First-principles data

## VCrGe (#62)
r2SCAN meta-GGA results
enthalpy of formation: -0.17 eV atom⁻¹

## MoTeSe (P63mc)
r2SCAN+rVV10 results
enthalpy of formation: -0.51 eV atom⁻¹